Li12Ag6In (space group R-3), (0001) surface
functional: RPBE
ΔE_ads of undissociated H2O at the RPBE level: -0.53 eV

stannite-type copper cadmium tin sulfide
functional: DFT (r2SCAN)
ρ: 4.76 g/cc
energy relative to the most stable decomposition products: 6 meV per atom
E_coh: 3.52 eV/atom
observed: density = 4.75 g/cm³ (tetragonal, experimental)

CaYO(BO3) (space group Pnma)
functional: DD-r2SCANH with spin-orbit coupling
calculated electronic band gap: 7.69 eV

CaSn2P2 (space group P6_3/mmc), scheme: MBD-FI, parts: layers
functional: HSE06+TS (on r2SCAN+rVV10's structures, with its gain from restacking)
HSE06 exfoliation energy E_exf with TS dispersion correction: 29.5 meV/Å²